First-principles data

tin-doped HfO2 in the polar Pca2_1 phase, Sn on 6.25% of cation sites, lattice-matched to the polar phase's (001) plane under +2% biaxial strain, own minimum-energy orientation, cation disorder from a single Hf30Sn2O64 SQS | DFT (LDA) (remark: not checked against measurements) | min(apc, bpc, cpc) 4.916 Å | intermediate pseudocubic lattice parameter 5.077 Å | maximum pseudocubic lattice parameter 5.290 Å
reaction Ru(tmm)(CO)3(g) + AlH(CH3)2(g) → RuAl(s) + 2 CH3CCH(g) + 3 CO(g) + 5/2 H2(g), tmm: trimethylenemethane | RPBE//rev-vdW-DF2 (remark: this method missed its lab check, putting depositions too far uphill) | electronic energy change of the reaction, ΔE 4.21 eV | reaction free energy at 200 °C with each gas at 1 bar 0.13 eV | reaction free energy at 300 °C with each gas at 1 bar -0.60 eV | reaction free energy at 400 °C with each gas at 1 bar -1.33 eV
MoO2Br2* → MoOBr2* + O* on Mo(321) already carrying 5.4 × 10¹⁴ Al adatoms/cm², cell cross-section 1.11 nm^2 | RPBE//rev-vdW-DF2 | ETS relative to the gas-phase reactant -2.99 eV | transition-state destabilisation relative to the clean surface, both energies referenced to the gas (positive = less stable) 1.20 eV
β-Si3N4 (space group P63/m), Hf on Si's site next to Si on N's site, charge 0, spin 1/2, on the N site with 3 Si at a mean 1.74 Å, about C1 symmetry, nucleus: Si with 1 N at 2.03 Å and 2 Si at 2.34 to 2.35 Å, part of the defect and with the most spin | DFT-HSE06 (remark: the isotropic part lacks core polarization) | ²⁹Si A-tensor principal component of least magnitude -31.7 MHz | ²⁹Si principal hyperfine coupling constant (intermediate in magnitude) -40.7 MHz | ²⁹Si HF tensor principal value Aii (largest in magnitude) -210 MHz
anti-aligned CdBr2 bilayer in the AbC AcB registry, atomic planes listed from the bottom, A/B/C for anions and a/b/c for cations | optB86b-vdW (remark: not checked against measurements) | VBM relative to the vacuum level above -7.265 eV | conduction band edge with respect to the vacuum level above the slab -4.301 eV
HfZrO4 (space group Pc), Mg on Hf's site next to W on Hf's site, polar orthorhombic phase, Hf and Zr in alternate (001) planes, charge -2, spin 1, about C1 symmetry, nucleus: Hf with 7 O at 2.05 to 2.25 Å, 3.53 Å from the atom with the most spin | DD-PBE0 on HSE06 geometries | Voronoi spin population of the atom 0.003 electrons
cobalt monosilicide (CoSi) (space group P2_13, cubic), randomly distributed C interstitials, 6.2 per 100 host sites, ferromagnetic initial configuration | DFT-PBEsol (remark: the interstitials may not be on their most stable site; a cell changed shape, which a film might not allow; not fully relaxed) | r.m.s. atomic displacement √⟨u²⟩ relative to the lattice sites 0.21 Å | ε_max, largest principal strain against the volume-matched perfect crystal, in any cell, ±2 pp 3.0 % | average number of Si neighbors per interstitial atom 2.8 | average number of Co neighbors per interstitial atom 3.2
non-crystalline In-Zn oxide of metal composition In:Zn = 1:3, O atom (bonded to 1 In and 3 Zn; 3.33 Å from the defect) at an O vacancy (charge 0; the missing O was bonded to 4 Zn; nearest metals Zn at 1.2 Å, Zn at 1.5 Å, Zn at 2.6 Å, Zn at 3.0 Å and Zn at 3.0 Å) | LAK on r2SCAN geometries (remark: such values missed their lab check; a learned potential made the glass; it may ionize in a larger cell; includes a lasting rearrangement of the glass) | ¹⁷O quadrupole coupling constant (C_Q) 2.13 MHz
non-crystalline In-Ga oxide of metal composition In:Ga = 1:1, O atom (bonded to 1 In and 2 Ga; 3.78 Å from the defect) at interstitial H (charge -1; as H on metal; nearest metals In at 1.8 Å, In at 2.1 Å, Ga at 2.7 Å, In at 3.2 Å and Ga at 3.4 Å) | LAK on r2SCAN geometries (remark: such values missed their lab check; a learned potential made the glass; usually not the lowest form at this charge; includes a lasting rearrangement of the glass) | ¹⁷O quadrupole coupling constant (C_Q) 5.06 MHz
cristobalite-like GeSe2 (space group I-42d), interstitial Ti | DFT-HSE06 (remark: a lower state may be missing; a charge may not be stable; a further charge may be stable; this method missed its lab check) | most positive stable charge state 3 e
diamond-cubic Ge (space group Fd-3m), Al on Ge's site next to N on Ge's site, at the measured lattice, charge -1, spin 1/2, about Cs symmetry, nucleus: Ge with 4 Ge at 2.45 Å, 6.22 Å from the atom with the most spin | DFT-HSE06 (remark: this charge is never the stable one) | Voronoi spin population of the atom 0.019 electrons | s-projected spin magnetization within the atom's PAW sphere 0.003 electrons | p-orbital spin population in the atom's PAW sphere 0.008 electrons
clean Al(111) surface, Zn atom (bonded to 7 Al of the surface) of the adsorbed product of the step ZnEt* → Zn* + Et* (earlier: ZnEt2 dissociates at its bond to Et), coverage 0.91 × 10¹⁴ cm⁻² | PBEsol ΔSCF on r2SCAN+rVV10 geometries (remark: its lab check passed, but had no case like this; its calibration, in a metal, may not carry over; the product may have lower forms) | Zn 2p3/2 core-level binding energy (CLBE, Fermi-level reference, aligned to one measured peak) 1021.63 eV
clean Ta(110) surface, C atom (in C2H5Zn; bonded to 3 H and C) of reacted ZnEt2 (split into C2H5Zn (on Ta) and C2H5 (on Ta)), coverage 0.81 × 10¹⁴ cm⁻² | r2SCAN+rVV10 (remark: other products may be lower) | minimum bond distance r_min(C–H) 1.09 Å | longest C-H bond distance 1.10 Å | C-C bond distance 1.53 Å | vertical position with respect to the top non-H surface atom prior to adsorption 4.6 Å
surface-hydroxylated (0001) α-Al2O3 (areal density of bridging OH = 15.3 nm⁻²), Cl atom (bonded to Al; accepting an H bond from O; Cl-Al 2.19 Å; one of 3 alike) of intact adsorbed Al2Cl6, coverage 0.73 × 10¹⁴ cm⁻² | r2SCAN on r2SCAN+rVV10 geometries (remark: partly dissociated, with a bond stretched by over 18%) | ground-state Bader charge of Cl -0.80 e | final-state partial charge on Cl from Bader analysis, including the charge of the core hole 0.01 e | extra electrons in the adsorbate's Bader volumes with the core hole relative to the ground state (overestimate of charge transfer) 0.12 | full span of initial-state Cl 2p3/2 XPS shifts within the set of like atoms (highest − lowest) 0.24 eV
amorphous Ga-Zn oxide (Ga:Zn = 2:1), O atom (bonded to 4 Ga; 2.86 Å from the defect) at an O vacancy holding one H (charge -1; as H on metal; the missing O was bonded to 2 Ga and 1 Zn; nearest metals Ga at 1.8 Å, Ga at 1.9 Å, Ga at 3.1 Å, Ga at 3.1 Å and Zn at 3.3 Å) | HSE06 on r2SCAN geometries (remark: such values missed their lab check; a learned potential made the glass; metals trap two of the electrons) | ¹⁷O quadrupole coupling constant (C_Q) -1.98 MHz
α-quartz SiO2 (space group P3221), As on Si's site next to Sn on Si's site, charge 0, spin 1/2, about C1 symmetry, nucleus: Sn with 4 O at 1.90 to 1.93 Å, part of the defect, 3.25 Å from the atom with the most spin | r2SCAN on HSE06 geometries (remark: this charge is never the stable one) | Voronoi spin population of the atom 0.001 electrons
a Ge vacancy near the interface of SiO2 on relaxed Si0.25Ge0.75(001), 3.3 Å into the Si0.25Ge0.75 from interface 2, at a site bonded to 3 Ge + 1 Si | DFT-HSE06 (remark: one site in one model; a nearby site is lower; a lower state of another sort isn't counted; this method missed its lab check) | vertical charge transition level above the Si0.25Ge0.75 VBM (charge 0 → -1) 0.25 eV | structural relaxation energy after vertical charging, q = 0 to q = -1 0.13 eV | vertical charge transition level above the Si0.25Ge0.75 VBM (charge -1 → 0) 0.02 eV | structural relaxation energy after vertical charging, q = -1 to q = 0 0.10 eV | configuration-coordinate difference ΔQ between the 0 and -1 charge states 2.7 amu^½ Å
amorphous oxide with a metal composition of In:Ga:Zn = 2:1:2, O atom (neighbours Ga at 1.83 Å (which has 4 O), Ga at 1.93 Å (5 O), In at 2.30 Å (5 O), In at 2.58 Å (7 O)), quenched structure 5, no defects | DFT-r2SCAN (remark: not checked against measurements; a learned potential made the glass) | initial-state O 1s core-level shift (CLS) from the mean O binding energy in the defect-free film 0.23 eV
CHCHCHCHCHCCHCH(ads) → CHCHCHCHCCHCH(ads) + CH(ads) on η2-phase CuAl(001), Al/Cu-terminated, Miller indices referred to axes b < c < a | r2SCAN+rVV10//rev-vdW-DF2 (remark: the same calculation in rev-vdW-DF2 missed its lab check) | activation energy from the adsorbed reactant 1.34 eV
the gas-phase reaction [ZnMeI]2 → 2 ZnMeI | a collision-limit estimate on ωB97M-V//PBE0-D3(BJ) (remark: not checked against measurements) | log10 k∞ (s⁻¹), upper bound, 200 °C 10.7 | log10 k∞ (s⁻¹), upper bound, 300 °C 11.8 | log10 k∞ (s⁻¹), upper bound, 400 °C 12.6
B1 magnesium monoxide, defect pair of a Li-for-Mg substitution and a N-for-O substitution (LiMg–NO), charge +3, spin 1/2, about Cs symmetry, nucleus: Mg with 5 O at 1.95 to 2.14 Å and 1 N at 2.34 Å, 2.34 Å from the atom with the most spin, mean of 2 alike | r2SCAN on HSE06 geometries | ²⁵Mg nuclear quadrupole coupling constant 6.92 MHz | Voronoi spin population of the atom 0.005 electrons
wurtzite aluminium nitride, defect pair of a C-for-N substitution and a Si-for-Al substitution (CN–SiAl), charge +1, spin 1/2, about Cs symmetry, nucleus: Al with 4 N at 1.88 to 1.94 Å, 2.95 Å from the atom with the most spin | DFT-HSE06 | Voronoi spin population of the atom 0.000 electrons | s-projected spin magnetization within the atom's PAW sphere 0.001 electrons | p-orbital spin population in the atom's PAW sphere -0.002 electrons
the product complex of the gas-phase abstraction Ru(C2H5)Cp(CO)2 + O → Ru(C2H4)Cp(CO)2 + OH, triplet | r2SCAN-D4//ωB97X-D3(BJ) (remark: not checked against measurements) | H_rel (298 K, separated reactants as zero) -189.0 kJ/mol
FeAl (space group Pm-3m), cleavage on the (211) plane, cut between atomic planes 1.16 Å apart, with Fe and Al outermost on both sides | DFT-r2SCAN (remark: not checked against measurements; a lower, probably false magnetic state was set aside) | rigid W_sep (both faces together, unrelaxed) 6.15 J/m² | ideal cleavage strength (rigid separation) 38.5 GPa | displacement jump at peak traction 0.6 Å | rigid decohesion energy per bond crossing the cleavage plane 0.47 eV
non-crystalline In-Zn oxide of metal composition In:Zn = 1:5, Zn atom (bonded to 3 O; to 4 O without the defect; 1.70 Å from the defect) at an O vacancy (charge 0; the missing O was bonded to 1 In and 3 Zn; nearest metals Zn at 1.7 Å, Zn at 1.7 Å, Zn at 1.7 Å, In at 2.5 Å and In at 3.4 Å) | DFT-r2SCAN (remark: not checked against measurements; a learned potential made the glass; with the core hole its sign may differ) | initial-state Zn 1s core-level shift (CLS) from the mean Zn binding energy in the defect-free film 0.78 eV | change in the atom's initial-state Zn 1s binding energy on introducing the defect 0.95 eV
a shorted capacitor of polar (Pca21) Hf0.5Zr0.5O2 (001) between Ti-ended TiN(111) electrodes, 8 cation planes thick, ordered alloy, rock-salt TiN strained to fit the film, abrupt single-domain model, polarization counted from cubic fluorite, with 1/2 H added for each outermost cation at its top interface, polarized away from the top interface, at the interface that the polarization points away from | r2SCAN+rVV10 (remark: not checked against measurements; the film became distorted at an interface) | surface density of contacts between the film's H and the electrode's Ti 11.4 per nm² | minimum H(film)–Ti(electrode) interatomic distance d_min 2.01 Å | average H(film)–Ti(electrode) contact distance 2.07 Å | surface density of contacts between the film's O and the electrode's Ti 22.7 per nm² | minimum O(film)–Ti(electrode) interatomic distance d_min 2.03 Å | average O(film)–Ti(electrode) contact distance 2.16 Å
gas-phase dissociative ionization e⁻ + TaEtCl4 → TaEtCl3⁺ (rearranged) + Cl + 2 e⁻ | CCSD(T)//ωB97X-D3(BJ) (remark: not checked against measurements) | reaction threshold energy from thermochemistry at 0 K 10.54 eV
I/RhAl(110) (Al/Rh termination, Cl precoverage 6.9 nm⁻²), cell cross-section 1.01 nm^2 | optB88-vdW//rev-vdW-DF2 (remark: the same calculation in rev-vdW-DF2 missed its lab check on clean surfaces) | ΔE_ads (negative for stable adsorption) -2.43 eV | weakening of adsorption relative to the clean surface (positive if weaker) 0.63 eV
rutile TiO2 (space group P42/mnm), Pt on Ti's site, net spin 0 μB at charge 0 and 1 μB at charge -1 | DFT-HSE06 (remark: depends on the cell's size; the host also self-traps holes; such values missed their lab check) | FWHM at 0 K of the luminescence from hole capture by a centre of charge -1 0.49 eV
O interstitial near the amorphous HfO2/amorphous In2O3 interface, in amorphous In2O3, 5.0 Å away from interface 2, relaxed coordination 2 × In + 1 × O in charge state +2 and 3 × In in charge state -2 | TASK (remark: one site in one model; a metastable level in HSE06; the glass itself may hold the carrier; includes a wider rearrangement of the stack; the defect moves or rebonds away from this site; not converged with the cell's size; the same calculation in HSE06 missed its lab check) | thermodynamic transition level ε(0/-1) relative to the valence band maximum of amorphous In2O3 1.74 eV
4H-carborundum, defect pair of a B-for-C substitution and a B-for-Si substitution (BC–BSi), 4H polytype, charge 0, on the C site with 4 Si at 1.89 Å and the Si site with 4 C at 1.89 to 1.90 Å, atom: B with 3 C at 1.64 to 1.65 Å, part of the defect | r2SCAN ΔSCF (remark: such values missed their lab check, which had only other elements) | ΔEB(B 1s) relative to B_Si (q = -1) 0.88 eV | initial-state B 1s binding-energy shift with respect to the B_Si defect with charge -1 0.90 eV | core-hole screening contribution to the B 1s binding-energy shift with respect to substitutional B_Si with charge -1 -0.02 eV
wurtzite GaN (space group P63mc), Fe on Ga's site next to Ge on Ga's site, charge 0, spin 2, about C1 symmetry | r2SCAN on HSE06 geometries | total net spin on iron atoms 3.55 electrons | total net spin on gallium atoms 0.08 electrons | total net spin on germanium atoms 0.00 electrons | total net spin on nitrogen atoms 0.37 electrons